Simulation summary

Q: What does PBE+D3 give for LaHO2 (#11)?
A: The harmonic mean of the directional hole effective masses is 2.779 mₑ.

Q: What does rVV10 give for Mo3WTe8 (#25)?
A: The harmonic mean of the directional hole effective masses is 1.330 mₑ.